Crystal; Symmetry; System; Theory; Remark; Result
initially bare TiN(100), then modified (N replaced by 2 O: 2.8 per nm²); -; recoil ejection of O from the surface, kick along the outward normal to the O atom, which has 1 O-Ti bond to the surface and is outermost, 0.71 nm² cell at 0 K, one trajectory after a recoil of 8.519 eV; r²SCAN molecular dynamics; -; "O rise (t = 5.66 fs) 0.53 Å; O rise (t = 12.96 fs) 1.06 Å; O rise (t = 20.58 fs) 1.50 Å; O rise (t = 31.89 fs) 2.03 Å; O rise (t = 45.88 fs) 2.56 Å; O rise (t = 59.19 fs) 3.01 Å"
layer of (001)-oriented m-HfO₂ with an amorphous SiO₂ underlayer; -; "O atom (bonded to 1 H at 0.96 Å and 2 Hf at 2.12 to 2.16 Å; bonded to the added H; 0.2 Å into the monoclinic HfO2 from the interface) at an O vacancy with added 2 H (charge +4; 0.1 Å into the amorphous SiO2 from the interface) in a stack"; PBEsol ΔSCF on HSE06 geometries; "atoms' shifts narrowly missed their lab check; one small model of the interface; the passivant doesn't stay bonded at the defect"; "O 1s chemical shift relative to the same atom in the absence of the defect 3.68 eV; contribution of initial-state effects to the oxygen 1s XPS shift compared with the same atom without the defect 2.74 eV; final-state component of the O 1s CLS vs. the same atom in the defect-free cell 0.94 eV"
atomic phosphorus incorporated interstitially just below the (111)-oriented Mo surface; -; 1.9 P atoms/nm², most stable site 2.15 to 4.3 Å deep; rev-vdW-DF2; "run without spin, though it may be magnetic; metastable, as a structure with a displaced host atom lies over 1 eV lower"; "signed vertical distance of P above the clean slab's top atoms -4.21 Å; closest phosphorus–molybdenum contact distance 2.18 Å; Bader charge of the phosphorus atom -0.89 e"
α-cristobalite SiO2(101) with 4.9 single silanols per nm²; -; "band of the torsion of OH bonded to Hf (the higher in wavenumber of 2 such; one mode per cell) at the reacting site before the step O-HfCl(OH)2* + H2O → O-Hf(OH)3* + HCl (earlier: HfCl4 binds at O-H and loses Cl as HCl, then H2O replaces the grafted group's Cl with OH, releasing HCl (twice)), 1.6 nm² cell"; DFT-PBEsol; "not checked against measurements; less sure, as it couples to atoms that were held; rough, from few k-points"; in-plane infrared intensity Ix + Iy per cell 36 km/mol
activated complex through which GeH₄ and TiCl₄ exchange ligands in the gas phase to form GeH₃Cl and TiHCl₃; -; singlet path; ωB97X-D3(BJ); -; "magnitude of ν_imag 262 cm^-1; bond length d_Ge–Ti of the additional bond between the two reacting species 2.99 Å; Mayer bond order (MBO) of the additional Ge–Ti bond linking the reactants 0.26; sum of Hirshfeld atomic charges Σq over the fragment from reactant 1 0.16 e"
zinc blende AlN with Nd on 4.17% of the cation sites; -; stress-free, one quasi-random Al46Nd2N48 cell; HSE06 on r²SCAN+rVV10 geometries; "not checked against measurements; 4f levels left out"; "valence-band maximum relative to that of the wurtzite phase, aligned at the anions 0.04 eV; CBM offset from the wurtzite phase with alignment at the anions -0.89 eV"
aqueous cleavage of the Si-C bond of Si(OH)2-CH2 in the ring Si(OH)2CH2(SiH2CH2) (a cluster model of SiC or SiCO) by water; -; 3 further explicit waters, in pure water, direct path with no adduct; ωB97M-V/SMD//B3LYP-D4; this method missed its lab check; "complexation free energy at 25 °C (reactant complex minus separated reactants) 14.6 kJ/mol; ΔGTS relative to separated reactants, Si-O formation, Si-C rupture and transfer of 4 H, 25 °C 123.2 kJ/mol; relative Gibbs energy of the post-reaction complex (25 °C, separated reactants as zero) -147.1 kJ/mol"
bare CoSi2(111), ending in a Si-Co-Si trilayer; -; "C atom (in CH3In; bonded to 3 H and In) of reacted InMe3 (split into CH3In (on Co and Si), CH3 (on Co and Si) and CH3 (on Si)), coverage 0.91 per nm²"; PBEsol ΔSCF on r²SCAN+rVV10 geometries; "its lab check passed, but had no case like this; other products may be lower"; C 1s binding energy (referenced to the Fermi level, calibrated to one measured line) 283.73 eV
Sb adatom on free-standing monolayer GaSe; -; -; rev-vdW-DF2; not checked against measurements; energy of formation when neutral, from solid antimony 2.66 eV
HfO₂ in non-crystalline form; -; reaction Hf-O + H2S → Hf-SH + H-O of one molecule with one Hf-O bond, mean over 3 typical bonds; PBE0-D3(BJ) on r²SCAN+rVV10 geometries; "the same calculation in r2SCAN+rVV10 missed its lab check on reaction energies; a learned potential made the glass; the search is unsure in glasses with a metal; many such bonds gave no path; at some sites the attacked bond doesn't fully break; at some sites it includes a lasting rearrangement of the glass"; reaction energy ΔE referenced to the isolated molecule and the bare glass, negative if favorable 2.66 eV
indium monophosphide (InP); -; H interstitial complexed with a C dopant on a P site, charge 0, atom: P with 4 In at 2.50 to 2.59 Å, 3.6 Å from the defect; DFT-r2SCAN; -; "net Bader charge on P in the ground state -0.82 e; P Bader charge variation ΔQ with respect to the perfect lattice 0.00 e"
hexagonal lanthanum sesquioxide; P-3m1; N dopant on an O site complexed with a N dopant on an O site, charge +1, spin 1/2, on the O site with 6 La at a mean 2.73 Å and the O site with 4 La at a mean 2.39 Å, about Cs symmetry; r²SCAN on HSE06 geometries; this charge is never the stable one; "total lanthanum spin population 0.10 electrons; total nitrogen spin population 0.84 electrons; total oxygen spin population 0.06 electrons"